Relaxed structures from a DFT study of a Si dangling bond (backed by three Si, a centre of the Pb family) near the interface of SiO2 on Si(001)

They can include metastable forms and reference structures, such as a clean host or a free molecule. Learned potentials proposed many of the starting structures, and made any amorphous part.

A reaction's end (FH7O87Si166), relaxed in r2SCAN:
261
Lattice="12.1738 0 0 0 12.1738 0 -0.3008 0.1299 29.8115" pbc="T T T"
O 0.975 8.325 -0.001
O 5.979 6.06 0.102
Si 9.367 11.246 0.102
O 3.818 1.384 0.207
Si 2.468 8.953 0.4
Si 2.267 0.919 0.535
O 10.427 10.085 0.469
Si 4.49 5.545 0.637
Si 11.737 7.672 0.629
Si 7.123 10.56 0.623
Si 5.296 1.918 0.694
Si 11.915 3.905 0.729
Si 7.468 6.606 0.671
Si 9.568 3.277 0.892
O 9.886 0.299 1.006
Si 2.329 10.98 1.682
Si 3.526 7.338 1.817
Si 6.122 0.074 1.918
Si 1.123 2.429 1.945
Si 7.212 8.582 1.927
Si 10.914 9.429 1.915
Si 8.421 4.958 2.035
Si 12.111 5.864 1.981
Si 4.828 3.73 2.07
Si 9.67 1.387 2.215
Si 4.182 11.556 3.144
Si 5.333 8.004 3.236
Si 0.52 10.413 3.162
Si 2.925 3.134 3.313
Si 1.774 6.638 3.256
Si 9.048 9.088 3.325
Si 7.812 0.682 3.43
Si 11.589 1.776 3.446
Si 6.65 4.277 3.41
Si 10.256 5.55 3.385
Si 1.131 8.545 4.54
Si 3.551 1.214 4.561
Si 5.999 6.174 4.639
Si 4.76 9.799 4.626
Si 10.883 3.672 4.691
Si 2.371 4.913 4.719
Si 8.448 10.956 4.667
Si -0.043 12.104 4.722
Si 7.211 2.474 4.787
Si 9.659 7.339 4.757
Si 1.785 0.604 6.018
Si 5.337 1.828 6.019
Si 0.527 4.301 6.045
Si 4.208 5.524 6.035
Si 11.529 7.967 6.018
Si 2.937 9.152 5.97
Si 6.601 10.363 6.01
Si 10.267 11.551 6.047
Si 9.071 3.065 6.078
Si 7.808 6.731 6.056
Si 9.674 1.222 7.4
Si 1.147 2.45 7.368
Si 4.78 3.671 7.378
Si 8.434 4.897 7.41
Si -0.068 6.131 7.389
Si 3.573 7.349 7.375
Si 7.211 8.553 7.408
Si 10.884 9.751 7.42
Si 2.364 10.96 7.381
Si 5.99 12.188 7.378
Si 7.825 0.631 8.736
Si 11.499 1.853 8.746
Si 2.961 3.074 8.739
Si 10.275 5.516 8.746
Si 1.76 6.72 8.745
Si 4.177 11.568 8.749
Si 6.603 4.266 8.754
Si 5.394 7.933 8.765
Si 9.047 9.137 8.774
Si 0.538 10.389 8.759
Si -0.068 0.049 10.119
Si 3.566 1.243 10.093
Si 7.233 2.454 10.112
Si 10.901 3.691 10.108
Si 2.377 4.894 10.112
Si 5.989 6.086 10.13
Si 9.641 7.295 10.136
Si 1.131 8.541 10.092
Si 4.79 9.758 10.117
Si 8.434 10.989 10.104
Si 5.394 1.842 11.45
Si 2.955 9.13 11.445
Si 1.753 0.659 11.487
Si 9.061 3.103 11.463
Si 0.573 4.273 11.476
Si 4.175 5.488 11.521
Si 7.815 6.67 11.508
Si 11.488 7.913 11.454
Si 6.609 10.387 11.472
Si 10.262 11.618 11.452
Si 9.683 1.296 12.808
Si -0.025 6.095 12.82
Si 7.185 8.533 12.796
Si 10.835 9.752 12.757
Si 2.341 10.956 12.769
Si 5.992 12.22 12.834
Si 1.196 2.485 12.9
Si 4.813 3.635 12.857
Si 8.442 4.86 12.925
Si 3.537 7.338 12.858
Si 7.838 0.742 14.148
Si 8.997 9.178 14.112
Si 0.501 10.315 14.075
Si 4.137 11.552 14.148
Si 11.493 1.903 14.202
Si 10.355 5.507 14.188
Si 5.371 7.962 14.184
Si 3.063 3.015 14.303
Si 6.578 4.218 14.299
Si 1.75 6.693 14.264
Si 9.724 7.393 15.447
Si 8.384 11.055 15.408
Si -0.112 12.144 15.39
Si 5.975 6.152 15.53
Si 3.581 1.102 15.65
Si 10.93 3.711 15.633
Si 2.522 4.894 15.632
Si 1.058 8.55 15.557
Si 4.782 9.775 15.56
Si 7.165 2.373 15.749
Si 7.952 6.585 16.678
Si 10.28 11.432 16.709
Si 1.732 0.111 16.805
Si 2.828 9.378 16.82
Si 6.473 10.914 16.758
Si 8.903 3.543 16.89
Si 0.691 4.297 16.931
Si 11.261 8.461 16.885
Si 5.559 1.012 16.983
Si 4.295 5.615 17.092
O 8.276 5.045 17.15
O 10.737 9.955 17.256
O 2.328 10.847 17.311
O 0.419 5.739 17.636
H 10.029 0.154 17.868
O 4.697 4.265 18.037
O 7.859 7.597 17.956
O 1.053 3.26 18.13
O 1.128 0.706 18.197
O 3.045 8.493 18.194
O 6.978 10.173 18.151
O 9.256 3.096 18.429
O 11.371 7.837 18.387
H 5.511 4.348 18.551
Si 4.136 7.399 18.697
Si 7.062 8.701 18.823
Si 11.719 6.338 18.852
O 5.545 8.165 18.942
Si 1.551 2.018 19.035
O 10.361 5.484 18.983
Si 4.644 1.245 19.182
O 3.168 1.944 19.172
H 3.462 4.164 19.35
Si 9.675 4.158 19.593
O 4.476 11.93 19.846
F 2.795 4.379 19.979
O 5.591 2.148 20.161
O 0.405 6.34 20.195
O 3.748 6.883 20.206
O 7.832 8.831 20.233
O 8.375 4.633 20.405
O 0.776 1.971 20.453
O 10.768 3.451 20.511
H 2.198 11.001 20.514
O 6.044 5.713 20.762
O 7.978 1.476 21.045
Si 3.508 11.363 21.048
O 10.576 0.905 21.128
O 8.74 11.163 21.113
Si 11.536 2.218 21.19
H 2.407 7.96 21.153
Si 4.729 6.41 21.427
Si 6.529 2.033 21.483
Si 7.254 4.927 21.507
Si 8.127 9.733 21.546
Si 9.1 0.466 21.634
Si 0.523 6.945 21.681
O 4.185 10.069 21.744
O 1.697 8.044 21.799
O 6.705 3.521 22.095
O 11.297 7.651 22.06
O 3.345 0.361 22.162
O 5.19 7.716 22.246
O 6.73 9.907 22.332
O 4.033 5.321 22.386
O 9.186 9.059 22.543
O 5.848 1.08 22.61
Si 5.273 9.283 22.63
O 11.77 2.657 22.73
O 0.754 5.674 22.656
O 7.764 5.841 22.741
O 3.899 2.709 23.127
O 9.008 0.565 23.25
Si 4.319 1.153 23.175
O 9.953 4.573 23.203
Si 10.378 8.241 23.233
Si 3.872 4.246 23.584
Si 10.988 3.516 23.859
Si 8.933 5.653 23.851
O 9.711 7.041 24.105
Si 1.065 5.301 24.186
O 11.286 9.139 24.236
O 5.014 9.439 24.228
O 2.443 4.489 24.285
O 11.274 0.233 24.458
O 4.221 0.47 24.648
Si 9.828 0.94 24.583
O 5.03 4.489 24.701
O 10.084 2.525 24.757
O -0.107 4.325 24.75
O 1.68 11.995 24.947
O 1.14 6.658 25.044
O 4.808 7.043 25.139
O 8.348 5.114 25.249
Si 5.444 8.491 25.474
O 7.07 8.464 25.629
Si 0.206 12.159 25.599
Si 3.076 12.275 25.735
Si 11.179 9.375 25.844
O 9.035 0.439 25.877
Si 4.933 5.609 25.868
O 9.587 9.423 26.108
O -0.248 10.752 26.301
Si 1.116 7.37 26.49
O 2.263 8.513 26.508
O 0.304 1.317 26.559
O 11.865 8.135 26.65
Si 8.074 9.256 26.633
O 2.901 1.385 26.718
Si 7.737 5.071 26.737
O 3.319 10.996 26.689
O 3.654 5.257 26.769
O 6.261 5.728 26.771
O 7.446 10.741 26.816
O 4.821 8.96 26.899
O 7.466 3.545 27.179
Si 3.325 9.48 27.249
Si 8.267 12.089 27.175
Si 1.551 1.92 27.449
O 1.743 3.541 27.614
O 1.371 6.204 27.608
O 8.729 5.88 27.739
O 7.261 1.028 27.756
Si 2.463 5 27.818
O 8.175 8.477 28.044
O 9.322 11.727 28.348
Si 7.285 2.51 28.399
Si 8.742 7.143 28.789
O 3.014 9.408 28.839
O 1.272 1.199 28.877
H -0.16 4.273 29.132
O 5.892 2.613 29.237
H 6.032 10.474 29.193
O 8.561 2.786 29.346
O 3.156 5.141 29.28
O 10.274 7.407 29.32

A reaction's end (FH7O87Si166), relaxed in r2SCAN:
261
Lattice="12.1738 0 0 0 12.1738 0 -0.3008 0.1299 29.8115" pbc="T T T"
O 0.975 8.327 0.001
O 5.983 6.069 0.1
Si 9.367 11.248 0.115
O 3.818 1.389 0.211
Si 2.467 8.952 0.41
Si 2.269 0.922 0.541
O 10.426 10.088 0.479
Si 4.495 5.552 0.638
Si 11.735 7.677 0.632
Si 7.122 10.566 0.63
Si 5.296 1.923 0.7
Si 11.916 3.909 0.731
Si 7.47 6.616 0.673
Si 9.569 3.284 0.895
O 9.888 0.305 1.013
Si 2.329 10.983 1.685
Si 3.527 7.339 1.823
Si 6.121 0.08 1.924
Si 1.123 2.434 1.948
Si 7.212 8.588 1.932
Si 10.916 9.431 1.924
Si 8.422 4.965 2.036
Si 12.11 5.868 1.982
Si 4.829 3.737 2.071
Si 9.67 1.395 2.22
Si 4.181 11.561 3.148
Si 5.334 8.008 3.241
Si 0.521 10.418 3.166
Si 2.926 3.141 3.315
Si 1.772 6.641 3.259
Si 9.048 9.093 3.331
Si 7.812 0.689 3.434
Si 11.59 1.783 3.449
Si 6.651 4.284 3.411
Si 10.256 5.555 3.387
Si 1.131 8.549 4.542
Si 3.552 1.221 4.562
Si 6 6.179 4.643
Si 4.759 9.803 4.629
Si 10.884 3.679 4.694
Si 2.371 4.918 4.723
Si 8.448 10.962 4.67
Si -0.042 12.111 4.724
Si 7.212 2.482 4.79
Si 9.659 7.343 4.761
Si 1.786 0.61 6.018
Si 5.338 1.834 6.021
Si 0.527 4.307 6.048
Si 4.208 5.529 6.039
Si 11.529 7.972 6.02
Si 2.936 9.156 5.972
Si 6.601 10.369 6.012
Si 10.267 11.558 6.047
Si 9.072 3.073 6.08
Si 7.807 6.736 6.061
Si 9.675 1.229 7.399
Si 1.148 2.455 7.369
Si 4.782 3.676 7.382
Si 8.435 4.904 7.415
Si -0.067 6.136 7.392
Si 3.571 7.354 7.377
Si 7.21 8.56 7.41
Si 10.884 9.757 7.419
Si 2.364 10.966 7.38
Si 5.991 12.195 7.379
Si 7.827 0.638 8.734
Si 11.5 1.857 8.744
Si 2.962 3.078 8.741
Si 1.759 6.726 8.749
Si 4.177 11.574 8.749
Si 6.605 4.271 8.758
Si 10.277 5.524 8.751
Si 5.39 7.941 8.766
Si 9.047 9.145 8.772
Si 0.537 10.396 8.756
Si -0.068 0.054 10.118
Si 3.566 1.246 10.094
Si 7.237 2.457 10.115
Si 10.902 3.693 10.108
Si 2.375 4.897 10.113
Si 5.986 6.093 10.127
Si 9.643 7.308 10.137
Si 1.13 8.551 10.091
Si 4.787 9.767 10.119
Si 8.438 10.997 10.101
Si 5.396 1.844 11.45
Si 2.95 9.142 11.447
Si 1.751 0.661 11.486
Si 9.067 3.1 11.467
Si 0.572 4.273 11.477
Si 4.173 5.491 11.519
Si 7.813 6.68 11.499
Si 11.488 7.932 11.459
Si 6.612 10.398 11.464
Si 10.264 11.625 11.453
Si 9.691 1.294 12.821
Si -0.031 6.103 12.807
Si 3.535 7.345 12.849
Si 7.193 8.547 12.785
Si 10.844 9.774 12.773
Si 2.337 10.965 12.778
Si 5.998 12.223 12.835
Si 1.192 2.481 12.902
Si 4.807 3.635 12.854
Si 8.436 4.867 12.908
Si 8.998 9.197 14.114
Si 0.502 10.347 14.107
Si 4.143 11.557 14.146
Si 7.841 0.744 14.157
Si 11.5 1.898 14.221
Si 10.342 5.523 14.165
Si 1.742 6.696 14.248
Si 5.374 7.978 14.16
Si 3.059 3.002 14.301
Si 6.58 4.218 14.283
Si 9.719 7.403 15.434
Si 8.385 11.061 15.43
Si 5.981 6.166 15.488
Si 4.785 9.777 15.55
Si -0.08 12.171 15.465
Si 10.903 3.731 15.604
Si 2.498 4.888 15.605
Si 1.059 8.549 15.55
Si 3.595 1.094 15.659
Si 7.163 2.381 15.747
Si 7.946 6.591 16.659
Si 10.285 11.434 16.734
Si 2.84 9.346 16.813
Si 6.462 10.914 16.769
Si 1.788 0.112 16.886
Si 8.893 3.554 16.882
Si 0.657 4.286 16.891
Si 11.261 8.459 16.876
Si 5.573 1.024 16.991
Si 4.31 5.567 17.02
O 8.296 5.064 17.135
O 10.739 9.947 17.263
O 2.34 10.805 17.33
O 0.433 5.702 17.676
F 4.847 4.241 17.788
H 10.017 0.129 17.911
O 7.85 7.609 17.933
O 0.938 3.152 18.01
O 3.067 8.402 18.151
O 6.913 10.153 18.17
O 1.324 0.717 18.307
O 9.242 3.1 18.421
O 11.37 7.825 18.382
Si 4.15 7.303 18.669
Si 11.701 6.329 18.846
Si 7.037 8.676 18.824
O 10.354 5.475 19.014
O 5.538 8.09 18.977
Si 1.621 2.135 19.083
Si 4.669 1.288 19.189
O 3.249 2.073 19.195
Si 9.671 4.132 19.601
O 4.441 11.962 19.826
O 2.183 4.149 20
O 5.641 2.12 20.195
H 1.542 4.846 20.206
O 0.403 6.33 20.202
O 3.717 6.755 20.163
O 7.832 8.814 20.224
O 8.399 4.61 20.448
O 0.771 1.909 20.457
O 10.779 3.404 20.489
H 2.172 11.026 20.527
H 2.813 4.133 20.729
O 6.078 5.744 20.798
Si 3.495 11.377 21.031
O 8.017 1.504 21.103
H 2.386 8.043 21.121
O 8.681 11.159 21.134
O 10.581 0.86 21.168
Si 11.542 2.173 21.185
Si 4.714 6.367 21.401
Si 6.555 2.038 21.52
Si 7.267 4.927 21.529
Si 8.1 9.709 21.545
Si 9.098 0.444 21.67
Si 0.513 6.989 21.681
O 4.17 10.062 21.702
O 1.666 8.11 21.756
O 6.698 3.533 22.129
O 11.279 7.659 22.059
O 3.371 0.345 22.181
O 3.992 5.205 22.28
O 5.055 7.682 22.26
O 6.696 9.824 22.325
O 9.172 9.059 22.547
O 0.805 5.715 22.637
Si 5.217 9.254 22.615
O 5.875 1.084 22.651
O 11.783 2.657 22.715
O 7.777 5.845 22.764
Si 4.342 1.129 23.199
O 3.888 2.68 23.161
O 9.974 4.586 23.194
Si 10.365 8.251 23.242
O 9.008 0.519 23.287
Si 3.882 4.226 23.579
Si 11.001 3.516 23.84
Si 8.952 5.652 23.861
O 9.723 7.045 24.12
Si 1.081 5.321 24.176
O 11.286 9.149 24.232
O 4.973 9.438 24.214
O 2.461 4.511 24.276
O 11.292 0.24 24.463
Si 9.842 0.938 24.596
O 4.241 0.452 24.674
O 10.094 2.529 24.739
O -0.089 4.337 24.721
O 5.051 4.527 24.659
O 1.148 6.677 25.032
O 1.694 11.994 24.96
O 4.793 7.058 25.146
O 8.385 5.099 25.26
Si 5.431 8.509 25.466
O 7.059 8.49 25.608
Si 0.218 12.161 25.606
Si 11.18 9.381 25.843
Si 3.085 12.278 25.755
O 9.068 0.461 25.909
Si 4.944 5.619 25.856
O 9.587 9.425 26.1
O -0.245 10.755 26.305
Si 1.124 7.382 26.485
O 2.266 8.528 26.507
O 0.313 1.322 26.563
O 11.868 8.138 26.643
Si 8.07 9.265 26.622
O 2.909 1.399 26.722
Si 7.75 5.07 26.74
O 6.279 5.739 26.744
O 3.315 11.01 26.725
O 3.674 5.23 26.756
O 7.455 10.754 26.809
O 4.823 8.977 26.896
O 7.459 3.549 27.184
Si 8.276 12.096 27.187
Si 3.326 9.487 27.262
Si 1.558 1.927 27.456
O 1.746 3.548 27.615
O 1.392 6.208 27.59
O 8.732 5.878 27.749
O 7.264 1.031 27.763
Si 2.479 5.002 27.811
O 8.167 8.473 28.026
Si 7.285 2.514 28.406
O 9.323 11.724 28.361
Si 8.741 7.151 28.789
O 3.02 9.395 28.849
O 1.276 1.204 28.88
H -0.159 4.279 29.133
O 5.892 2.616 29.243
H 6.037 10.481 29.197
O 8.564 2.793 29.347
O 3.169 5.154 29.27
O 10.272 7.422 29.317

A reaction's end (FH7O87Si166), relaxed in r2SCAN:
261
Lattice="12.1738 0 0 0 12.1738 0 -0.3008 0.1299 29.8115" pbc="T T T"
O 0.972 8.323 0.001
O 5.978 6.071 0.101
Si 9.366 11.251 0.104
O 3.81 1.385 0.213
Si 2.467 8.943 0.407
Si 2.26 0.921 0.544
O 10.424 10.09 0.474
Si 4.489 5.55 0.633
Si 11.732 7.677 0.632
Si 7.121 10.567 0.624
Si 5.29 1.916 0.698
Si 11.911 3.909 0.729
Si 7.464 6.618 0.674
Si 9.563 3.283 0.889
O 9.884 0.306 1.007
Si 2.326 10.979 1.681
Si 3.522 7.335 1.825
Si 6.117 0.077 1.923
Si 1.117 2.436 1.95
Si 7.207 8.591 1.93
Si 10.911 9.434 1.92
Si 8.417 4.965 2.033
Si 12.104 5.868 1.983
Si 4.824 3.735 2.066
Si 9.665 1.395 2.215
Si 4.176 11.561 3.146
Si 5.329 8.011 3.239
Si 0.517 10.419 3.163
Si 2.922 3.144 3.314
Si 1.767 6.642 3.26
Si 9.043 9.096 3.328
Si 7.808 0.69 3.431
Si 11.583 1.785 3.449
Si 6.645 4.285 3.408
Si 10.25 5.556 3.386
Si 1.127 8.552 4.543
Si 3.548 1.223 4.561
Si 5.996 6.182 4.64
Si 4.753 9.806 4.628
Si 10.877 3.681 4.694
Si 2.367 4.92 4.723
Si 8.445 10.964 4.668
Si -0.046 12.112 4.723
Si 7.207 2.484 4.786
Si 9.655 7.346 4.758
Si 1.781 0.615 6.017
Si 5.333 1.839 6.019
Si 0.522 4.311 6.047
Si 4.204 5.535 6.037
Si 11.523 7.975 6.02
Si 2.932 9.161 5.972
Si 6.596 10.374 6.009
Si 10.262 11.56 6.048
Si 9.064 3.075 6.079
Si 7.802 6.74 6.058
Si 9.668 1.232 7.4
Si 1.143 2.461 7.368
Si 4.778 3.683 7.38
Si 8.429 4.907 7.412
Si -0.072 6.141 7.393
Si 3.57 7.36 7.378
Si 7.204 8.565 7.407
Si 10.879 9.76 7.421
Si 2.359 10.972 7.38
Si 5.988 12.201 7.378
Si 7.82 0.643 8.738
Si 11.493 1.866 8.743
Si 2.958 3.087 8.739
Si 10.268 5.529 8.749
Si 1.757 6.733 8.747
Si 4.175 11.581 8.747
Si 6.599 4.279 8.758
Si 5.39 7.946 8.769
Si 9.037 9.152 8.772
Si 0.532 10.401 8.758
Si -0.073 0.063 10.115
Si 3.566 1.255 10.089
Si 7.231 2.467 10.116
Si 10.894 3.701 10.108
Si 2.376 4.907 10.113
Si 5.987 6.1 10.135
Si 9.627 7.312 10.134
Si 1.127 8.556 10.093
Si 4.787 9.775 10.117
Si 8.43 11.001 10.107
Si 11.471 7.939 11.444
Si 2.954 9.147 11.445
Si 1.75 0.671 11.477
Si 5.391 1.853 11.451
Si 9.057 3.117 11.471
Si 0.567 4.289 11.469
Si 4.173 5.5 11.526
Si 7.809 6.683 11.519
Si 6.605 10.4 11.476
Si 10.257 11.642 11.452
Si 5.996 0.061 12.838
Si 9.677 1.312 12.82
Si -0.054 6.118 12.796
Si 7.177 8.547 12.806
Si 10.832 9.78 12.755
Si 2.338 10.974 12.767
Si 1.195 2.496 12.885
Si 4.816 3.646 12.861
Si 8.442 4.872 12.938
Si 3.536 7.354 12.857
Si 8.994 9.215 14.108
Si 0.499 10.341 14.079
Si 4.14 11.56 14.142
Si 7.83 0.768 14.171
Si 11.501 1.924 14.195
Si 10.355 5.528 14.198
Si 1.711 6.731 14.222
Si 5.366 7.964 14.201
Si 3.054 3.026 14.289
Si 6.584 4.211 14.313
Si 9.724 7.436 15.433
Si 8.367 11.075 15.426
Si -0.113 12.173 15.394
Si 5.978 6.14 15.54
Si 3.593 1.115 15.638
Si 10.928 3.715 15.635
Si 2.464 4.93 15.56
Si 1.052 8.57 15.555
Si 4.769 9.786 15.568
Si 7.175 2.387 15.8
Si 7.967 6.611 16.664
Si 10.272 11.468 16.709
Si 1.75 0.134 16.786
Si 2.816 9.388 16.838
Si 6.449 10.926 16.777
Si 8.928 3.566 16.932
Si 0.675 4.35 16.926
Si 11.257 8.5 16.884
Si 5.543 1.025 17.017
Si 4.214 5.64 17.01
O 8.42 5.111 17.107
O 10.736 9.994 17.255
O 2.288 10.855 17.315
O 0.418 5.813 17.596
H 10.027 0.192 17.869
O 4.582 4.243 17.888
O 7.853 7.631 17.933
O 1.213 0.797 18.178
O 1.077 3.399 18.206
O 3.043 8.502 18.215
O 6.915 10.178 18.178
O 9.394 3.157 18.448
H 3.874 3.788 18.376
H 5.913 3.915 18.428
O 11.395 7.901 18.396
F 6.797 3.631 18.703
Si 4.123 7.367 18.667
Si 7.037 8.695 18.824
Si 11.767 6.408 18.852
Si 1.566 2.103 19.037
O 10.428 5.551 19.049
O 5.532 8.119 18.956
Si 4.559 1.234 19.213
O 3.195 2.192 19.183
Si 9.761 4.205 19.634
O 4.143 11.92 19.743
O 3.743 6.727 20.135
O 0.518 6.415 20.16
O 7.833 8.829 20.219
O 5.49 1.94 20.319
O 0.822 1.973 20.466
O 10.873 3.484 20.527
O 8.522 4.678 20.521
O 6.12 5.742 20.768
H 2.031 10.972 20.765
O 7.984 1.443 21.045
O 10.592 0.916 21.107
O 8.763 11.141 21.147
Si 3.405 11.342 21.093
Si 11.57 2.215 21.201
H 2.432 8.059 21.191
Si 4.749 6.353 21.377
Si 6.546 1.984 21.533
Si 7.298 4.916 21.511
Si 8.13 9.707 21.545
Si 9.124 0.458 21.635
Si 0.571 6.963 21.676
O 4.191 10.05 21.671
O 1.749 8.052 21.867
O 6.711 3.505 22.048
O 11.331 7.649 22.039
O 3.426 0.331 22.219
O 5.107 7.687 22.206
O 4.054 5.217 22.292
O 6.719 9.855 22.314
O 9.183 9.008 22.53
O 0.782 5.668 22.624
Si 5.247 9.251 22.589
O 5.937 1.075 22.744
O 11.8 2.621 22.75
O 7.756 5.796 22.798
O 9.048 0.585 23.248
Si 4.388 1.122 23.244
O 3.928 2.666 23.176
O 9.976 4.539 23.217
Si 10.395 8.216 23.216
Si 3.91 4.221 23.562
Si 11.024 3.498 23.873
Si 8.959 5.621 23.866
O 9.753 7.008 24.092
Si 1.099 5.304 24.159
O 11.288 9.131 24.218
O 4.986 9.421 24.187
O 2.484 4.505 24.254
O 11.297 0.211 24.461
Si 9.859 0.934 24.593
O 4.259 0.44 24.713
O -0.061 4.324 24.736
O 5.068 4.508 24.665
O 10.137 2.513 24.794
O 1.168 6.666 25.01
O 1.704 11.982 24.966
O 4.794 7.044 25.133
O 8.409 5.095 25.282
Si 5.433 8.496 25.447
O 7.061 8.48 25.596
Si 0.224 12.139 25.606
Si 4.951 5.608 25.85
Si 11.181 9.359 25.828
Si 3.088 12.268 25.775
O 9.051 0.429 25.875
O 9.588 9.409 26.091
O -0.239 10.729 26.298
Si 1.128 7.366 26.464
O 2.263 8.519 26.501
O 0.311 1.3 26.565
O 11.867 8.113 26.623
Si 8.071 9.251 26.612
O 2.906 1.388 26.74
Si 7.75 5.064 26.748
O 6.284 5.743 26.742
O 3.307 11 26.748
O 3.682 5.22 26.754
O 7.454 10.738 26.81
O 4.822 8.97 26.875
O 7.447 3.543 27.185
Si 8.274 12.085 27.172
Si 3.327 9.47 27.259
Si 1.549 1.919 27.459
O 1.743 3.54 27.614
O 1.393 6.196 27.573
O 7.267 1.024 27.75
Si 2.481 4.993 27.801
O 8.729 5.859 27.772
O 8.166 8.459 28.016
O 9.325 11.726 28.349
Si 7.28 2.503 28.4
Si 8.738 7.145 28.792
O 3.029 9.366 28.848
O 1.261 1.206 28.888
H -0.16 4.281 29.133
O 5.887 2.599 29.238
H 6.031 10.48 29.193
O 8.556 2.786 29.346
O 3.164 5.152 29.265
O 10.269 7.421 29.32
